DFT results

## ScP₂Se₆ (space group R3)
r2SCAN+rVV10 results
field gradient Vzz (Sc): -1.38 ×10²¹ V/m²
field gradient's asymmetry (Sc): 0.00
quadrupole coupling size (Sc): 7.33 MHz
highest NQR line (Sc): 1.57 MHz

## RuMn (space group Pm3̄m)
r2SCAN with spin–orbit coupling results
spin magnetisation: 1.36 T